crystal & space group & system & method & remark & result \\
\hline
titanium disilicide & Cmcm & Si-on-Ti antisite ($\mathrm{Si_{Ti}}$) & PBEsol + defect scattering theory & not checked against measurements & Δρ$_{0}$,avg/c in the dilute limit 40.2 μΩ cm per at.% \\
gaseous difluorocarbene (CF2) & - & F atom (bonded to C; one of 2 alike), isolated molecule & r²SCAN on r²SCAN+rVV10 geometries & - & initial-state Bader charge of F (no core hole) -0.68 e; Bader charge of F with the core hole (hole charge included) 0.07 e \\
HfO$_{2}$ (amorphous, 6.7 surface OH per nm²) & - & surface O atom (bonded to H and Hf, and to Mg of the adsorbate; 1.2 Å below the adsorbate-free surface's top heavy atom; one of 2 alike) beside intact adsorbed MgCp2, coverage 0.84 × 10¹⁴ cm⁻² & r²SCAN+rVV10 & one small patch, and a learned potential made the glass; partly dissociated, with a bond stretched by over 18% & internuclear distance of the oxygen-hydrogen bond 0.98 Å; internuclear distance of the oxygen-hafnium bond 2.03 Å; surface–adsorbate O–Mg bond length 2.03 Å \\
reaction Rh(EtCp)(cod)(g) + 9/4 (CH3)3CNH2(g) → Rh(s) + 87/8 C2H4(g) + 9/4 HCN(g) & - & cod: 1,5-cyclooctadiene & CCSD(T) with measured sublimation enthalpies & - & ΔH(298 K) of reaction 10.29 eV \\
m-zirconium dioxide & - & Mg–vacancy defect pair ($\mathrm{Mg_{Zr}}$–$\mathrm{Vac_{O}}$), global-minimum configuration found for each charge state & r2SCAN & not checked against measurements & lowest principal value of the defect elastic dipole, q = -2, Fermi energy at the valence-band maximum (expansion positive) -5.0 eV; intermediate principal value of the force dipole tensor (elastic dipole, positive for dilation of the crystal) in the -2 charge state, E$_{F}$ at the valence band top -2.4 eV; highest principal component of the elastic dipole tensor, P$_{max}$ (charge state -2, Fermi level at the valence band maximum, positive for expansion of the host) 6.1 eV \\
ruthenium aluminide & Pm-3m & Pt on the Ru site ($\mathrm{Pt_{Ru}}$), rich limits from the elemental reference phases or the onset of spontaneous vacancy formation, neglecting secondary compound phases & r2SCAN & not checked against measurements & Pt impurity formation energy in the Ru-rich limit, referenced to bulk Pt -1.49 eV; Pt impurity formation energy in the Al-rich limit, referenced to bulk Pt -2.91 eV \\
rhodium aluminide & Pm-3m & Al randomly substituted for Rh, c = 6.1/100 per lattice site, or 12% relative to Rh sites only & PBEsol & - & root-mean-square displacement of atoms from their ideal lattice positions 0.07 Å; largest principal strain against the perfect crystal at equal volume (in any cell, uncertain by up to 2 points) 0.4 % \\
cubic indium(III) oxide & - & O vacancy defect ($\mathrm{Vac_{O}}$), M$_{tot}$ = 0 μ_B at q = +2, M$_{tot}$ = 1 μ_B at q = +1 & HSE06 & such energies were too low in their lab check & E$_{opt}$ (vertical), electron photoionization to the conduction band from charge +1 0.59 eV \\
amorphous Si$_{3}$N$_{4}$ with F and NH surface densities of 4.3 and 4.3 nm⁻², respectively & - & etch step (*N)2SiF2 + HF(g) + HF(g) → (*N)SiF3 + *NH + HF(g) (HF breaking the Si-N back bond, with a second HF as the proton's relay; once the site has reacted with 1 HF), site: Si, initial bonds: F 1.58 Å, F 1.58 Å, N 1.72 Å, N 1.74 Å, bond broken: 1.72 Å, cell area: 1.16 nm² & rev-vdW-DF2//r²SCAN+rVV10 & r2SCAN+rVV10 missed its lab check on barriers; its edge-sharing tetrahedra may be unusually reactive; one patch of a glass that a learned potential made; one site of one small amorphous model; the saddle covers only part of the step; the surface is metastable, as it has a lower form & E$_{a}$ (from the adsorbed state) 0.73 eV; TS energy relative to isolated reactants -0.20 eV; activation energy of the reverse reaction starting from the adsorbed products 1.43 eV \\
Ru$_{2}$Si & Pnma & - & r2SCAN & - & bulk electronic density of states at E$_{F}$ 0.721 states/(eV atom) \\
near-interfacial V_O defect with one H atom added, a-SiO$_{2}$ on a-InGaZnO$_{4}$, model #2 & - & depth in a-InGaZnO$_{4}$ = 3.4 Å, relative to interface 2 & r2SCAN & one site in one model; includes a wider rearrangement of the stack; a lower structure may be missing; the passivant doesn't stay bonded at the defect; binding against interstitial H probably comes from the glass's unlike sites, not an attraction; its depth differs with its charge; not checked against measurements & binding energy versus interstitial H 5.0 Å into amorphous InGaZnO$_{4}$, positive if bound, E$_{F}$ at the center of the a-InGaZnO$_{4}$ band gap 0.35 eV \\
an extra H atom in amorphous TaN & - & in one cell, at the highest saddle of the easiest endless path, with nearby atoms Ta 1.82, Ta 1.83, Ta 1.85 Å away, without zero-point energy & PBEsol on rescaled r²SCAN geometries & not checked against measurements; for H in metallic glasses such barriers are mostly above the measured ones; a learned potential made the glass & per-atom permeation barrier relative to gaseous H$_{2}$ 0.32 eV; E$_{a}$,diff 0.63 eV \\
HfN(100) slab with Hf/N termination and a N(CH$_{3}$)$_{2}$ adsorbate layer & - & cell cross-section 1.03 nm^2 & rev-vdW-DF2 & not checked against measurements; the program warned about an electronic state & adsorbate formation energy, averaged over all adsorbates at 1.0/nm², with respect to CH$_{4}$(g), NH$_{3}$(g) and H$_{2}$(g) 0.61 eV; adsorbate formation energy, averaged over all adsorbates at 1.9/nm², with respect to CH$_{4}$(g), NH$_{3}$(g) and H$_{2}$(g) 0.57 eV; adsorbate formation energy, averaged over all adsorbates at 2.9/nm², with respect to CH$_{4}$(g), NH$_{3}$(g) and H$_{2}$(g) 0.52 eV; adsorbate formation energy, averaged over all adsorbates at 3.9/nm², with respect to CH$_{4}$(g), NH$_{3}$(g) and H$_{2}$(g) 0.52 eV; adsorbate formation energy, averaged over all adsorbates at 4.9/nm², with respect to CH$_{4}$(g), NH$_{3}$(g) and H$_{2}$(g) 0.55 eV; adsorbate formation energy, averaged over all adsorbates at 5.8/nm², with respect to CH$_{4}$(g), NH$_{3}$(g) and H$_{2}$(g) 0.89 eV \\
the gas-phase ligand exchange HfF4 + Al(C2H5)3 → Hf(C2H5)F3 + Al(C2H5)2F & - & - & ωB97X-D3(BJ) & - & newly formed Hf–C bond distance in product 1 2.20 Å; first-product Mayer bond order for the newly created Hf–C bond 1.00; first product's Hirshfeld charge on hafnium 0.95 e; new Al–F bond length in the second product 1.67 Å; Al-F Mayer BO (bond formed, product 2) 1.06; partial atomic charge of aluminum in the second product (Hirshfeld method) 0.63 e \\
pristine Cu(111) & - & reaction [C2H3O2]* + AlMe3 → Me* + [C2H3O2]AlMe2* (AlMe3 = trimethylaluminium) at a full inhibitor layer of acetic acid (bound by AcOH → C2H3O2* + ½ H2; 6.7 per nm²), less one molecule per cell,, 10 Pa gas pressure, 1.48 nm² cell & transition-state theory on r²SCAN+rVV10 & not checked against measurements; with estimated vibrations & log10(A / s⁻¹) for the reaction from the adsorbed state at 250 °C 13.1; log10 of the forward rate constant from the adsorbed state (s⁻¹) at 250 °C 4.6 \\
amorphous In-Ga-Zn oxide (In:Ga:Zn = 2:1:2) & - & O atom (bonded to 2 In and 2 Zn; 3.09 Å from the defect) at interstitial H (charge +1; as a hydroxyl; nearest metals In at 2.5 Å, Zn at 2.7 Å, In at 2.8 Å, Ga at 2.9 Å and In at 3.1 Å) & r2SCAN & such values missed their lab check; a learned potential made the glass & ¹⁷O C_Q -2.65 MHz; asymmetry parameter of the nuclear quadrupole interaction 0.49 \\
C$_{2}$H$_{5}$(ads) → CH$_{3}$CH(ads) + H(ads) on NiSi(111) with mixed Ni/Si termination & - & - & r²SCAN+rVV10//rev-vdW-DF2 & not checked against measurements & ΔE of reaction with adsorbates at infinite separation 0.03 eV \\
the reaction HCOOH* → HCOO* + H* on Mo(110) precovered with 10.7 O per nm² & - & 1.12 nm² cell & harmonic transition-state theory on rev-vdW-DF2 & this method missed its lab check on clean surfaces' barriers; the layer rearranges into a lower form than its reference; the layer has a lower arrangement that the search missed; counts from the reactant's rearranged layer; the top may be too high, as its layer is in a higher form than the reactant's & log10(k$_{f}$/s⁻¹) at 200 °C 3.8; log10(k$_{f}$/s⁻¹) at 300 °C 5.5; log10(k$_{f}$/s⁻¹) at 400 °C 6.6; common logarithm of the rate constant of the back reaction in s⁻¹ per site, at 300 °C and unit coverages -4.9 \\
vanadium disilicide & P6$_{2}$22 & off-center C on the V site & r2SCAN & not checked against measurements & E$_{f}$ − E$_{f}$,min for C sites, V-rich limit bounded by zero native defect formation energy 3.81 eV; E$_{f}$ − E$_{f}$,min for C sites, Si-rich limit bounded by zero native defect formation energy 0.02 eV; relative formation energy of C (most stable site = 0) at chemical potentials midway between the two limits 1.78 eV \\
the gas-phase dissociative ionization e⁻ + TaF5(PMe3) → TaF4(PMe3)⁺ + F + 2 e⁻ & - & - & r²SCAN-D4//ωB97X-D3(BJ) & not checked against measurements & thermodynamic threshold energy at 0 K 12.20 eV \\
ZnCl⁻ + O$_{2}$CH channel of dissociative attachment to ZnCl(O$_{2}$CH) in the gas phase & - & - & PBE0-D3(BJ)//ωB97X-D3(BJ) & not checked against measurements & thermodynamic threshold energy at 0 K 2.14 eV \\
the gas-phase ion-pair formation e⁻ + dmamp → (CH3)2NCH2C(CH3)2⁺ (rearranged) + O⁻ + e⁻ & - & parent molecule: 1-dimethylamino-2-methyl-2-propoxyl radical & B2GP-PLYP-D3(BJ)//ωB97X-D3(BJ) & not checked against measurements & thermodynamic threshold energy at 0 K 7.78 eV \\
octafluorocyclobutane adsorbed on α-cristobalite SiO2(101) with 2.4 OSiMe3 and 2.4 OH per nm² & - & molecular adsorption, coverage 0.61 nm⁻² & ωB97M-V//r²SCAN+rVV10 & not checked against measurements; distant slab atoms move, so it may depend on the cell's size; one of several forms of this termination & adsorption energy (negative if bound) -0.38 eV \\
amorphous phase of In-Ga-Zn-O with 1:3:2 cation stoichiometry & - & Zn atom (bonded to 4 O at 1.90 to 1.98 Å), defect-free quenched configuration #1 & LAK on r²SCAN geometries & such values missed their lab check; a learned potential made the glass & ⁶⁷Zn C_Q -15.7 MHz \\